DFT results

With optB88-vdW//r2SCAN+rVV10, we obtain for the reaction HfI4 → HfI3* + I* at a full inhibitor layer of ethanol (bound by EtOH → C2H5O* + ½ H2; 6.7 per nm²), less one molecule per cell, on bare W(110) (1.48 nm² cell) (remark: not checked against measurements; the inhibitors move aside, over an unknown barrier; the reference layer relaxed to a lower form) a reaction energy (from the separated reactants to the adsorbed products) of 0.07 eV.
Calculations on gaseous B(OH2) (name: aquaboron) with ωB97M-V//ωB97X-D3(BJ) (remark: the neutral has a lower form) yield a change in the cation's energy on relaxing from the neutral's geometry of -0.26 eV.
Calculations on the gas-phase ligand exchange SnCl2 + Si2H6 → SnHCl + SiH3SiH2Cl with ωB97X-D3(BJ) yield a reaction entropy at 298 K and 1 bar of 16.4 J/(mol K) and a zero-point contribution to the reaction enthalpy of -3.2 kJ/mol.
With transition-state theory on r2SCAN+rVV10, we obtain for the reaction O-H* + Hf(MeCp)2Me(OMe) → O-Hf(MeCp)2Me* + MeOH (Hf(MeCp)2Me(OMe) = methoxo(methyl)bis(methylcyclopentadienyl)hafnium) on amorphous HfO<sub>2</sub> with 6.7×10¹⁴ OH/cm² (1.19 nm² supercell, gas pressure 10 Pa) (remark: this method missed its lab check on sticking probabilities; a lower path may exist; one patch of a glass that a learned potential made) a log10 of the net rate per site in s⁻¹, ignoring competing reactions (150 °C) of -0.3, a log10 of the net rate per site in s⁻¹, ignoring competing reactions (250 °C) of 1.4, a log10 of the net rate per site in s⁻¹, ignoring competing reactions (350 °C) of 0.8 and a log10 of the net rate per site in s⁻¹, ignoring competing reactions (450 °C) of 0.2.